compound & space group & method & calculated band gap [eV] \\
\hline
calcium ferrate(IV) (CaFeO3) & Imma & r2SCAN+U & 0.00 \\